First-principles data

With band alignment in G0W0 (on r2SCAN's bands), we obtain for CdInPS(010) (Pmn21) an ionisation potential of the most stable crystal face from one-shot GW of 6.18 eV and an electron affinity χ at the G_0W_0 level of 4.54 eV. Calculations on IrSn3S(111) (C2/c) with band alignment in G0W0 (on r2SCAN's bands) yield an ionisation potential of the most stable crystal face from one-shot GW of 4.80 eV and an electron affinity χ at the G_0W_0 level of 4.43 eV. With band alignment in G0W0 (on r2SCAN's bands), we obtain for the (0001) surface of InSiS3 (P-31m) an ionisation potential of the most stable crystal face from one-shot GW of 7.21 eV and an electron affinity χ at the G_0W_0 level of 4.94 eV. With band alignment in G0W0 (on r2SCAN's bands), we obtain for C-type lutetia(111) an ionisation potential of the most stable crystal face from one-shot GW of 7.63 eV and an electron affinity χ at the G_0W_0 level of 1.72 eV. In the lab, Lu2O3 (Ia-3) shows an electron affinity of 2 eV. With band alignment in G0W0 (on r2SCAN's bands), we obtain for the (110) surface of MgTe (F-43m) an ionisation potential of the most stable crystal face from one-shot GW of 7.27 eV and an electron affinity χ at the G_0W_0 level of 3.08 eV. With band alignment in G0W0 (on r2SCAN's bands), we obtain for HfSeS(0001) (P3m1) an ionisation potential of the most stable crystal face from one-shot GW of 6.82 eV and an electron affinity χ at the G_0W_0 level of 5.00 eV. With band alignment in G0W0 (on r2SCAN's bands), we obtain for CsK2Sc(PO4)2(0001) (P-3m1) an ionisation potential of the most stable crystal face from one-shot GW of 7.25 eV and an E_vac − E_CBM (G0W0, most stable face) of -0.66 eV. Calculations on InAl2N3(100) (Cmc21) with band alignment in G0W0 (on r2SCAN's bands) yield an ionisation potential of the most stable crystal face from one-shot GW of 6.98 eV and an electron affinity χ at the G_0W_0 level of 3.04 eV. With band alignment in G0W0 (on r2SCAN's bands), we obtain for the (100) surface of Sr2Sc2O5 (C2/m) (remark: about 1.4 eV less on a face of like energy) an ionisation potential of the most stable crystal face from one-shot GW of 6.19 eV and an electron affinity χ at the G_0W_0 level of 0.29 eV. Calculations on Na2UTe2O10(110) (C2/m) with band alignment in G0W0 (on r2SCAN's bands) yield an ionisation potential of the most stable crystal face from one-shot GW of 8.51 eV and an electron affinity χ at the G_0W_0 level of 3.94 eV. With band alignment in G0W0 (on r2SCAN's bands), we obtain for the (100) surface of Ba2SeO5 (I4mm) (remark: a learned potential puts a cut that couldn't be used 0.16 J/m² lower) an ionisation potential of the most stable crystal face from one-shot GW of 7.46 eV and an electron affinity χ at the G_0W_0 level of 2.78 eV. Calculations on the (10-10) surface of AlSiO3 (P-31m) with band alignment in G0W0 (on r2SCAN's bands) yield an ionisation potential of the most stable crystal face from one-shot GW of 8.06 eV and an E_vac − E_CBM (G0W0, most stable face) of -0.40 eV. Calculations on a (001) slab of Sr2GaTaO6 (strontium gallium tantalate) (I4/m) with band alignment in G0W0 (on r2SCAN's bands) (remark: from the mean of two faces 2.2 eV apart; about 1.9 eV more on a face of like energy) yield an ionisation potential of the most stable crystal face from one-shot GW of 6.60 eV and an electron affinity χ at the G_0W_0 level of 0.24 eV.